- MgCdGa4O8 (F-43m), biaxially strained by +2% in the (001) plane: rSCAN theoretical band gap 2.5 eV
- K4ClBr3 (Cmmm), on the lattice of Tl4ClBr3: HSE06@PBE theoretical band gap 5.0 eV
- GeSi7C8 (P3m1): HSE06@PBE theoretical band gap 2.9 eV
- CaCH2O3Cl (C2/m), -1.5% biaxial strain in the (001) plane: r2SCAN meta-GGA theoretical band gap 3.9 eV
- SnSb7 (R-3): r2SCAN meta-GGA theoretical band gap 0.0 eV
- Ga2PAs (P3m1), +2.4% biaxial strain in the (0001) plane: GW (G0W0 from PBE) theoretical band gap 1.0 eV [lab value: unstrained GaP0.5As0.5 (alloy, F-43m): band gap = 2.05 eV]
- NbReS4, isolated sheet: r2SCAN+SOC theoretical band gap 1.2 eV
- GeSc2SeTe3, isolated sheet: rVV10 theoretical band gap 0.0 eV